Simulation summary

(110) Cu$_{2}$Pt$_{3}$Mo surface (space group P4/mmm, #123), film thickness 11.7 Å | r2SCAN | mean nearest-neighbour (NN) spacing 2.622 Å | film thickness measured between the outermost atomic centers 9.733 Å | smallest interatomic separation 2.580 Å
(0001) Cu$_{2}$Ir surface (space group P-3m1, #164), film thickness 12.6 Å | r2SCAN | mean nearest-neighbour (NN) spacing 2.583 Å | film thickness measured between the outermost atomic centers 10.57 Å | smallest interatomic separation 2.504 Å
(10-11) AlB2-type uranium diboride surface, film thickness 11.0 Å | r2SCAN | mean nearest-neighbour (NN) spacing 2.030 Å | film thickness measured between the outermost atomic centers 9.230 Å | smallest interatomic separation 1.724 Å
1T-tantalum ditelluride (space group P-3m1, #164), 2D sheet, 2-layer | r²SCAN+D3(BJ) | mean nearest-neighbour (NN) spacing 2.788 Å | distance between the outermost atomic planes 10.51 Å | average interlayer distance d 6.898 Å